Simulation summary

Within OFR2, Sb substituting for Sn in Fe6SnSi in P4/mmm (1 in 4) (remark: doubtful: it includes the strain energy of another functional's geometry) is found to have a ΔE_sub of 0.03 eV.

Within r2SCAN+SOC, Si substituting for Ge in GeBiTe3 in P-1 (1 in 6) (remark: doubtful: it includes the strain energy of another functional's geometry) is found to have a ΔE_sub of 0.33 eV.

Within DFT (r2SCAN), the (100) surface plane of tetragonal Nb2Au in P4/nmm (6.7 Å thick) is found to have a computed energy gap of 0.00 eV.

Within PET-OMAD-S (machine-learned potential), the (110) surface plane of cubic AuSnBi in F-43m (7.2 Å thick) is found to have a surface energy σ of 0.44 J/m2.